crystal  method  total energy with respect to the C2 structure [meV atom⁻¹]
α-cristobalite SiO₂  SevenNet-0 (machine-learned potential)  -38.62